Simulation summary

With GGA-PBEsol, we obtain for bromellite (BeO) an elastic Debye temperature of 1242 K. In the lab, it shows a Debye temperature of 1173 K.